DFT results

## monoclinic ordered Sn0.9Si0.1 [No. 8], neutral Sn vacancy (V_Sn) (site 7 of 9), 30-atom cell, Sn-rich
r2SCAN meta-GGA results
remark: doubtful: it includes the strain energy of another functional's geometry
E_form: 1.98 eV

## monoclinic SnZrGeSiO8 [No. 6], N-on-O substitution (N_O) (next to 2 Ge and 1 Sn), 6.25% N
r2SCAN meta-GGA results
remark: doubtful
maximum atom-resolved spin moment: 0.635 μB

## tetragonal CaLiSb [No. 129], under +1% of biaxial strain in the (001) plane (on the ordered crystal's own axes)
PBE0@PBE results
theoretical widest gap in the density of states around EF: 2.143 eV
theoretical highest occupied to lowest unoccupied eigenvalue gap: 2.143 eV

## orthorhombic ordered NiGe0.5Si0.5 (100) [No. 31], 8.4 Å film
DFT (PBEsol) results
avg. NN distance rNN: 2.278 angstrom
slab thickness between the outermost nuclei: 6.863 angstrom
shortest nearest-neighbor distance: 2.230 angstrom

## WC-type VC (11-20), 7.0 Å film
DFT (PBEsol) results
avg. NN distance rNN: 1.982 angstrom
slab thickness between the outermost nuclei: 5.354 angstrom
shortest nearest-neighbor distance: 1.888 angstrom

## trigonal GeSi2 [No. 156], Ga-on-Ge substitution (Ga_Ge) (site 3 of 4), 25% Ga
GFN1-xTB (tight binding) results
theoretical highest occupied to lowest unoccupied eigenvalue gap: 0.000 eV

## orthorhombic MoW2Si6 [No. 21]
DFT (PBEsol) results
remark: without LO-TO splitting
highest optical phonon frequency at Γ: 422 cm-1

## monoclinic CdCa5O6 [No. 10]
r2SCAN meta-GGA results
a-axis length: 5.867 angstrom
lattice parameter b: 3.395 angstrom
c-axis lattice parameter: 8.282 angstrom
density: 4.115 g/cm3
avg. NN distance rNN: 2.385 angstrom
average distance from Cd to its 6 nearest neighbors: 2.409 angstrom